- Y2NbIr3 (P63/mmc, No. 194): HSE06 average DOS within approximately ±0.4 eV of the Fermi level 0.521 states/eV per atom
- D022 niobium trialuminide (I4/mmm, No. 139): HSE12s average DOS within approximately ±0.4 eV of the Fermi level 0.127 states/eV per atom
- L12 FePd3, Ca-on-Pd substitution, 1 in 24: GGA-PBEsol average DOS within approximately ±0.4 eV of the Fermi level 0.997 states/eV per atom, degree of spin polarisation around E_F -55.86 %, largest local spin magnetic moment μ_spin 3.295 μB
- AlGa3P2As2 (I4/mmm, No. 139): GGA-PBEsol average DOS within approximately ±0.4 eV of the Fermi level 0.467 states/eV per atom
- Ba2Au3Cu (Fmmm, No. 69), neutral interstitial H, 36-atom cell: r2SCAN+SOC average DOS within approximately ±0.4 eV of the Fermi level 0.380 states/eV per atom
- MoPt6Pd (P4/mmm, No. 123), Ga-on-Pt substitution (next to 4 Pd and 8 Pt), 1 in 24: r2SCAN+rVV10 average DOS within approximately ±0.4 eV of the Fermi level 0.849 states/eV per atom
- CrRhPt14 (P4/mmm, No. 123): r²SCAN (remark: doubtful) average DOS within approximately ±0.4 eV of the Fermi level 1.246 states/eV per atom, degree of spin polarisation around E_F 17.40 %, largest local spin magnetic moment μ_spin 3.097 μB
- Ti3Nb2Al2 (R-3m, No. 166), neutral Nb antisite on the Ti site (next to 6 Al, 2 Nb and 6 Ti), 28-atom cell: OFR2 average DOS within approximately ±0.4 eV of the Fermi level 1.030 states/eV per atom
- TiNb2Mo5 (I4/mmm, No. 139), Cr-on-Mo substitution (next to 2 Mo, 4 Nb and 2 Ti), 20% Cr: vdW-DF3-opt1 average DOS within approximately ±0.4 eV of the Fermi level 0.908 states/eV per atom
- Cr (Pm-3n), Li substituting for Cr (14-fold site), 1 in 32: r2SCAN+rVV10 average DOS within approximately ±0.4 eV of the Fermi level 0.724 states/eV per atom
- LaAuGa2Al4 (P4/mmm, No. 123), Hg-on-Au substitution, 12.5% Hg: HSE06 (remark: doubtful) average DOS within approximately ±0.4 eV of the Fermi level 0.249 states/eV per atom
- CaRuPd2Ga4 (R-3m, No. 166), Sr-on-Ca substitution, 1 in 4: HSE06 average DOS within approximately ±0.4 eV of the Fermi level 0.304 states/eV per atom
- 1T-titanium diselenide (P-3m1, No. 164), Mg-on-Ti substitution, 1 in 9: r2SCAN+D3(BJ) average DOS within approximately ±0.4 eV of the Fermi level 0.260 states/eV per atom
- CrRu3Pt2 (Pm, No. 6): GGA-PBEsol average DOS within approximately ±0.4 eV of the Fermi level 0.932 states/eV per atom, CrRu5–CrPt5 mixing energy (P-62m endmembers as reference) -28.41 meV atom⁻¹
- Ta2Si (ditantalum silicide) (I4/mcm, No. 140), Cr-on-Si substitution, 1 in 8: GGA-PBEsol average DOS within approximately ±0.4 eV of the Fermi level 0.655 states/eV per atom
- NbVW2 (F-43m, No. 216), Pb-on-vanadium substitution, 1 in 8: r²SCAN average DOS within approximately ±0.4 eV of the Fermi level 0.757 states/eV per atom
- TaPtZn2 (P4mm, No. 99), W-on-Ta substitution, 1 in 8: r2SCAN+rVV10 average DOS within approximately ±0.4 eV of the Fermi level 0.298 states/eV per atom
- Zr3RuRh2 (P4/mmm), neutral Rh-on-Ru antisite, 24-atom cell: optB86b-vdW average DOS within approximately ±0.4 eV of the Fermi level 0.863 states/eV per atom
- Mg7Sb (P-6m2, No. 187), In-on-Mg substitution (site 2 of 3), 1 in 42: optB88-vdW average DOS within approximately ±0.4 eV of the Fermi level 0.376 states/eV per atom
- Ir5Co3 (Cmmm), Al substituting for Co (next to 4 Co and 8 Ir), 1 in 12: r2SCAN+rVV10 average DOS within approximately ±0.4 eV of the Fermi level 1.074 states/eV per atom, degree of spin polarisation around E_F -9.96 %, net spin magnetic moment per cell 26.62 μB, largest local spin magnetic moment μ_spin 2.010 μB
- Ti4ZnN3 (P63/mmc), Al substituting for Zn, 25% Al: LDA average DOS within approximately ±0.4 eV of the Fermi level 0.441 states/eV per atom
- TiCo4Au (F-43m), Nb substituting for Ti, 1 in 4: GGA-PBEsol (remark: doubtful) average DOS within approximately ±0.4 eV of the Fermi level 1.244 states/eV per atom, degree of spin polarisation around E_F -60.23 %, largest local spin magnetic moment μ_spin 1.434 μB
- γ-titanium aluminide (P4/mmm, No. 123), As-on-Al substitution, 1 in 16: LDA average DOS within approximately ±0.4 eV of the Fermi level 0.869 states/eV per atom
- BaPt2Al2 (Cmme, No. 67), Hg-on-Al substitution (4-fold site), 1 in 12: mBEEF average DOS within approximately ±0.4 eV of the Fermi level 0.503 states/eV per atom
- Mo6IrCu (Pm-3, No. 200), neutral Mo antisite on the Ir site, 32-atom cell: HISS average DOS within approximately ±0.4 eV of the Fermi level 0.733 states/eV per atom
- YIrBi (P31m, No. 157), neutral vacancy on the Ir sublattice (next to 3 Bi and 6 Y), 27-atom cell: GGA-PBEsol average DOS within approximately ±0.4 eV of the Fermi level 0.460 states/eV per atom
- AgCu2I4 (P-42m, No. 111), neutral I interstitial, 28-atom cell: vdW-DF average DOS within approximately ±0.4 eV of the Fermi level 0.742 states/eV per atom
- PtAl8 (I4/mmm, No. 139), neutral interstitial He, 27-atom cell: r2SCAN+SOC average DOS within approximately ±0.4 eV of the Fermi level 0.332 states/eV per atom
- TaS2 (tantalum(IV) sulfide) (R-3m, No. 166): r2SCAN+D3(BJ)-ATM+SOC average DOS within approximately ±0.4 eV of the Fermi level 0.440 states/eV per atom
- SrMgTiPt2 (I-4m2, No. 119), Cd-on-Mg substitution, 1 in 5: r²SCAN average DOS within approximately ±0.4 eV of the Fermi level 0.838 states/eV per atom
- Ti2Cu2Al11Ga (P1, No. 1), close pair: r²SCAN average DOS within approximately ±0.4 eV of the Fermi level 0.316 states/eV per atom
- TaCrGaC (P-3m1, No. 164), Si-on-C substitution (next to 6 Cr), 1 in 8: HSE06 (remark: doubtful: the cell isn't fully relaxed) average DOS within approximately ±0.4 eV of the Fermi level 0.287 states/eV per atom, degree of spin polarisation around E_F 27.28 %, net spin magnetic moment per cell 23.95 μB, largest local spin magnetic moment μ_spin 3.045 μB